DFT results

B2AsP in P-4m2 | LAK | mixing enthalpy with respect to F-43m BP and F-43m BAs 19.96 meV atom⁻¹